ScCu2NiB [P4/mmm] by SevenNet-0 (machine-learned potential) -> bulk modulus K 166 GPa